Simulation summary

Compound & Space group & Functional & Result \\
\hline
ZnCu$_3$Sr$_3$ & Cmcm & r2SCAN & plasma energy ħω_p 2.67 eV; root mean square (RMS) electron velocity on the Fermi surface 4.05 ×10⁵ m/s; ρ$_0$ × λ 30.7 ×10⁻¹⁶ Ω m²; lowest free-carrier plasma energy 1.77 eV; ħω_p (max) 3.38 eV; ρλ along the most favorable axis 21.0 ×10⁻¹⁶ Ω m² \\
ordered SrIn$_{1.5}$Ga$_{0.5}$ & Cm & r2SCAN & plasma energy ħω_p 2.77 eV; root mean square (RMS) electron velocity on the Fermi surface 5.74 ×10⁵ m/s; ρ$_0$ × λ 39.5 ×10⁻¹⁶ Ω m²; lowest free-carrier plasma energy 2.31 eV; ħω_p (max) 3.31 eV; ρλ along the most favorable axis 28.8 ×10⁻¹⁶ Ω m² \\
Al$_6$NiY$_2$Si$_4$ & R-3m & r2SCAN & plasma energy ħω_p 3.73 eV; root mean square (RMS) electron velocity on the Fermi surface 6.87 ×10⁵ m/s; ρ$_0$ × λ 25.7 ×10⁻¹⁶ Ω m²; lowest free-carrier plasma energy 2.06 eV; ħω_p (max) 4.33 eV; ρλ along the most favorable axis 19.4 ×10⁻¹⁶ Ω m² \\
GaAu$_6$Cu & I4/mmm & r2SCAN & plasma energy ħω_p 7.44 eV; root mean square (RMS) electron velocity on the Fermi surface 11.6 ×10⁵ m/s; ρ$_0$ × λ 10.7 ×10⁻¹⁶ Ω m²; lowest free-carrier plasma energy 6.50 eV; ħω_p (max) 7.87 eV; ρλ along the most favorable axis 9.51 ×10⁻¹⁶ Ω m² \\
CoPt4Cu2 & Cmmm & r2SCAN & plasma energy ħω_p 5.05 eV; root mean square (RMS) electron velocity on the Fermi surface 4.40 ×10⁵ m/s; ρ$_0$ × λ 10.0 ×10⁻¹⁶ Ω m²; lowest free-carrier plasma energy 3.75 eV; ħω_p (max) 6.71 eV; ρλ along the most favorable axis 5.91 ×10⁻¹⁶ Ω m² \\
Ni$_4$Ti$_3$P$_4$ & Pm & r2SCAN & plasma energy ħω_p 1.20 eV; root mean square (RMS) electron velocity on the Fermi surface 1.85 ×10⁵ m/s; ρ$_0$ × λ 69.9 ×10⁻¹⁶ Ω m²; lowest free-carrier plasma energy 1.03 eV; ħω_p (max) 1.38 eV; ρλ along the most favorable axis 55.4 ×10⁻¹⁶ Ω m² \\
PtCo$_3$Fe & P2$_1$/m & r2SCAN & plasma energy ħω_p 5.38 eV; root mean square (RMS) electron velocity on the Fermi surface 4.54 ×10⁵ m/s; ρ$_0$ × λ 10.5 ×10⁻¹⁶ Ω m²; lowest free-carrier plasma energy 5.21 eV; ħω_p (max) 5.60 eV; ρλ along the most favorable axis 7.86 ×10⁻¹⁶ Ω m² \\
CdPdEu & Pnma & r2SCAN & plasma energy ħω_p 3.61 eV; root mean square (RMS) electron velocity on the Fermi surface 4.47 ×10⁵ m/s; ρ$_0$ × λ 18.9 ×10⁻¹⁶ Ω m²; lowest free-carrier plasma energy 3.29 eV; ħω_p (max) 3.98 eV; ρλ along the most favorable axis 15.6 ×10⁻¹⁶ Ω m² \\
Co$_8$Hf$_3$Mg & P3m1 & r2SCAN & plasma energy ħω_p 2.91 eV; root mean square (RMS) electron velocity on the Fermi surface 2.07 ×10⁵ m/s; ρ$_0$ × λ 14.3 ×10⁻¹⁶ Ω m²; lowest free-carrier plasma energy 2.74 eV; ħω_p (max) 2.99 eV; ρλ along the most favorable axis 13.9 ×10⁻¹⁶ Ω m² \\
Zn$_6$Ca$_5$ & Cmmm & r2SCAN & plasma energy ħω_p 4.39 eV; root mean square (RMS) electron velocity on the Fermi surface 4.81 ×10⁵ m/s; ρ$_0$ × λ 13.7 ×10⁻¹⁶ Ω m²; lowest free-carrier plasma energy 3.12 eV; ħω_p (max) 5.29 eV; ρλ along the most favorable axis 9.37 ×10⁻¹⁶ Ω m² \\
BiMg$_{14}$Y & Amm2 & r2SCAN & plasma energy ħω_p 3.91 eV; root mean square (RMS) electron velocity on the Fermi surface 5.95 ×10⁵ m/s; ρ$_0$ × λ 20.9 ×10⁻¹⁶ Ω m²; lowest free-carrier plasma energy 3.04 eV; ħω_p (max) 4.35 eV; ρλ along the most favorable axis 17.2 ×10⁻¹⁶ Ω m² \\
GaAu$_4$Ag & Imma & r2SCAN & plasma energy ħω_p 6.88 eV; root mean square (RMS) electron velocity on the Fermi surface 10.3 ×10⁵ m/s; ρ$_0$ × λ 11.2 ×10⁻¹⁶ Ω m²; lowest free-carrier plasma energy 6.38 eV; ħω_p (max) 7.76 eV; ρλ along the most favorable axis 9.22 ×10⁻¹⁶ Ω m² \\
YLa$_3$As$_4$ & Cmmm & r²SCAN+rVV10 & plasma energy ħω_p 0.61 eV; root mean square (RMS) electron velocity on the Fermi surface 3.16 ×10⁵ m/s; ρ$_0$ × λ 459 ×10⁻¹⁶ Ω m²; lowest free-carrier plasma energy 0.58 eV; ħω_p (max) 0.66 eV; ρλ along the most favorable axis 390 ×10⁻¹⁶ Ω m² \\
Bi$_2$Gd$_2$Cs$_2$S & I4/mmm & r²SCAN+rVV10 & plasma energy ħω_p 1.19 eV; root mean square (RMS) electron velocity on the Fermi surface 2.88 ×10⁵ m/s; ρ$_0$ × λ 114 ×10⁻¹⁶ Ω m²; lowest free-carrier plasma energy 0.63 eV; ħω_p (max) 1.39 eV; ρλ along the most favorable axis 86.5 ×10⁻¹⁶ Ω m² \\
TiCoIrAl & F-43m & r2SCAN & plasma energy ħω_p 3.21 eV; root mean square (RMS) electron velocity on the Fermi surface 4.32 ×10⁵ m/s; ρ$_0$ × λ 21.2 ×10⁻¹⁶ Ω m² \\
Nb12MnAl3 & Pmmm & r2SCAN & plasma energy ħω_p 2.97 eV; root mean square (RMS) electron velocity on the Fermi surface 2.46 ×10⁵ m/s; ρ$_0$ × λ 15.5 ×10⁻¹⁶ Ω m²; lowest free-carrier plasma energy 2.76 eV; ħω_p (max) 3.27 eV; ρλ along the most favorable axis 12.9 ×10⁻¹⁶ Ω m² \\
NiPdBi2 & P-3m1 & r2SCAN & plasma energy ħω_p 6.32 eV; root mean square (RMS) electron velocity on the Fermi surface 7.54 ×10⁵ m/s; ρ$_0$ × λ 10.0 ×10⁻¹⁶ Ω m²; lowest free-carrier plasma energy 5.58 eV; ħω_p (max) 6.65 eV; ρλ along the most favorable axis 9.14 ×10⁻¹⁶ Ω m² \\
Ir$_2$V$_3$Ti$_3$ & R32 & r2SCAN & plasma energy ħω_p 2.31 eV; root mean square (RMS) electron velocity on the Fermi surface 1.96 ×10⁵ m/s; ρ$_0$ × λ 19.7 ×10⁻¹⁶ Ω m²; lowest free-carrier plasma energy 2.26 eV; ħω_p (max) 2.39 eV; ρλ along the most favorable axis 18.2 ×10⁻¹⁶ Ω m² \\
Hf$_2$GeN & P6$_3$/mmc & r2SCAN & plasma energy ħω_p 6.06 eV; root mean square (RMS) electron velocity on the Fermi surface 8.01 ×10⁵ m/s; ρ$_0$ × λ 11.0 ×10⁻¹⁶ Ω m²; lowest free-carrier plasma energy 3.85 eV; ħω_p (max) 6.90 eV; ρλ along the most favorable axis 8.57 ×10⁻¹⁶ Ω m² \\
Zn$_6$PdTi & P4/mmm & r2SCAN & plasma energy ħω_p 4.80 eV; root mean square (RMS) electron velocity on the Fermi surface 6.60 ×10⁵ m/s; ρ$_0$ × λ 14.6 ×10⁻¹⁶ Ω m²; lowest free-carrier plasma energy 3.24 eV; ħω_p (max) 5.42 eV; ρλ along the most favorable axis 11.7 ×10⁻¹⁶ Ω m² \\
GaAg$_6$Mg$_5$ & Immm & r2SCAN & plasma energy ħω_p 7.08 eV; root mean square (RMS) electron velocity on the Fermi surface 11.8 ×10⁵ m/s; ρ$_0$ × λ 12.0 ×10⁻¹⁶ Ω m²; lowest free-carrier plasma energy 6.80 eV; ħω_p (max) 7.30 eV; ρλ along the most favorable axis 11.2 ×10⁻¹⁶ Ω m² \\
Ta4WIr5 & P4/mmm & r2SCAN & plasma energy ħω_p 7.09 eV; root mean square (RMS) electron velocity on the Fermi surface 6.75 ×10⁵ m/s; ρ$_0$ × λ 7.05 ×10⁻¹⁶ Ω m²; lowest free-carrier plasma energy 6.04 eV; ħω_p (max) 7.57 eV; ρλ along the most favorable axis 5.99 ×10⁻¹⁶ Ω m² \\
Ta2V4Co3C3 & C2/c & r2SCAN & plasma energy ħω_p 2.36 eV; root mean square (RMS) electron velocity on the Fermi surface 2.13 ×10⁵ m/s; ρ$_0$ × λ 20.3 ×10⁻¹⁶ Ω m²; lowest free-carrier plasma energy 2.04 eV; ħω_p (max) 2.69 eV; ρλ along the most favorable axis 16.5 ×10⁻¹⁶ Ω m² \\
Ti6MnSe2 & P-62m & r2SCAN & plasma energy ħω_p 2.52 eV; root mean square (RMS) electron velocity on the Fermi surface 2.51 ×10⁵ m/s; ρ$_0$ × λ 21.1 ×10⁻¹⁶ Ω m²; lowest free-carrier plasma energy 1.82 eV; ħω_p (max) 3.53 eV; ρλ along the most favorable axis 11.2 ×10⁻¹⁶ Ω m² \\